Computed values

Crystal	Space group	Case	Method	Remark	Result
reaction Al(C2H5)3* → Al(C2H5)2* + C2H5* on Al/Ni-terminated NiAl(110) precovered with 2.1 CH2CHCH2 per nm²	-	0.94 nm² surface supercell	harmonic transition-state theory on RPBE//rev-vdW-DF2	only an estimate, as no saddle converged; may be too fast, as any rise to the separated fragments isn't counted; the reactant is unbound in this method, so this means little	log₁₀ of the forward rate constant kf (s⁻¹) at 200 °C 7.1; log₁₀ of the forward rate constant kf (s⁻¹) at 300 °C 7.9; log₁₀ of the forward rate constant kf (s⁻¹) at 400 °C 8.4
diamond cubic Si	Fd-3m	S–H complex (S_Si–H_i), total magnetic moment 0 μB for q = +1 and 1 μB for q = 0	DD-r2SCAN	depends on the cell's size; such barriers missed their lab check, and real ones can be far lower	Marcus barrier height for electron trapping at the defect with charge +1 0.05 eV
InGaZnO4 (amorphous, quench rate = 3 K/ps)	-	O atom (bonded to 3 In and 1 Ga at 1.85 to 2.30 Å), defect-free, melt-quenched sample 8	HSE06 on r2SCAN geometries	such values missed their lab check; a learned potential made the glass	C_Q(¹⁷O) -3.29 MHz
wurtzite GaN with Ca on 12.5% of the cation sites and compensating vacancies on 4.17% of the N sites	-	stress-free, one quasi-random Ga42Ca6N46 cell, uniform polarization reversal through the layered hexagonal structure	r2SCAN+rVV10	-	mean distance moved by the anions relative to the cations 1.167 Å; average effective charge carried by an anion during switching -2.99 e
oxygen vacancy near the a-HfO2/a-In3GaZn2O8 interface	-	site in the amorphous In3GaZn2O8 film, 6.4 Å off interface 1, bonds to 1 gallium, 2 indium and 1 zinc	HISS	one site in one model; a metastable level in HSE06; the glass itself may hold the carrier; not converged with the cell's size; the same calculation in HSE06 missed its lab check	ε(+1/0) − E_VBM, a-In3GaZn2O8 2.44 eV
alpha-Al2O3	R-3c	Sc on Al's site next to a vacancy of Al, in the lowest form on its migration path	PBEsol	a rival form or path lies close; not checked against measurements	relaxation volume ΔV_rel of the -3 charge state, Fermi energy at the valence band edge 13.5 Å3; V_rel (q = -3, EF = CBM) -11.1 Å3
monoclinic ZrO2, space group P21/c, with Ti substituted on 12.5% of the cation sublattice	-	Zr28Ti4O64 SQS supercell, one configuration, matched to the polar phase's (111) plane at +2% biaxial strain, own lowest-energy orientation	LDA	not checked against measurements	mean static dielectric constant at fixed strain 23.6; strain-clamped static relative permittivity normal to the film, long axis at about 55° and twofold axis at about 55° to the normal, which lies in the obtuse angle 24.7; tr(ε∞)/3 5.75; lowest principal clamped static permittivity ε^S 18.8; intermediate principal static κ at fixed strain 25.9; largest principal low-frequency dielectric constant, clamped (fixed strain) 26.1
isolated neutral Al–Ti atom pair	-	lowest-energy spin-unrestricted solution found	scalar-relativistic r2SCAN	-	⟨S**2⟩ at r = 0.15 Å 3.75; ⟨S**2⟩ at r = 0.2 Å 3.75; ⟨S**2⟩ at r = 0.25 Å 3.75; ⟨S**2⟩ at r = 0.3 Å 3.75; ⟨S**2⟩ at r = 0.35 Å 0.75; ⟨S**2⟩ at r = 0.4 Å 0.76
hexagonal YNi4B	P6/mmm	(11-20)-oriented single crystal, current in the (11-20) plane at 90° to [0001], completely diffuse boundary scattering at the surfaces	r2SCAN + a Boltzmann size-effect model	not checked against measurements; its bulk resistivity comes from a calculation that missed its lab check	ρ(295 K) of a square wire, w = h = 5 nm 78.4 μΩ cm; ρ(295 K) of a square wire, w = h = 10 nm 52.9 μΩ cm; ρ(295 K) of a square wire, w = h = 20 nm 40.1 μΩ cm
gas-phase reaction PH2(OtBu) → PH2(OH) + Me2C=CH2	-	-	ωB97M(2)//PBE0-D3(BJ)	not checked against measurements	reaction enthalpy ΔHr at T = 298 K 70.5 kJ/mol
fragmentation of gas-phase AlCl(NH2)⁺ to NH2⁺ and neutral AlCl	-	-	ωB97M-V//ωB97X-D3(BJ)	not checked against measurements	energy change on dissociation at 0 K 6.24 eV
diamond-cubic Ge	Fd-3m	Pb on Ge's site, neutral, 1e20 defects/cm³	PBEsol (partly with r2SCAN force constants) + T-matrix and Boltzmann transport	the same calculation in r2SCAN missed its lab check; the host's gap nearly or wholly closes in this functional	average inverse phonon lifetime due to defects at 0.5 THz 0.068 ns⁻¹; average inverse phonon lifetime due to defects at 1 THz 3.4 ns⁻¹; average inverse phonon lifetime due to defects at 1.5 THz 120 ns⁻¹; average inverse phonon lifetime due to defects at 2 THz 41 ns⁻¹; average inverse phonon lifetime due to defects at 3 THz 40 ns⁻¹; average inverse phonon lifetime due to defects at 4 THz 11 ns⁻¹